We ran HSE06-D3(BJ)//r2SCAN+rVV10 on the reaction SiH3CH3(g) → SiH3* + CH3* (dissociative adsorption) at two top atoms that surface each other across a trough (bare Si and bare Si) on H/Si(110) surface, H-covered everywhere but the reaction site (1.25 nm² surface cell) (remark: not checked against measurements) and found that its adsorption energy prior to reaction, negative for binding is -0.35 eV and its reaction energy relative to the separated reactants is -2.39 eV.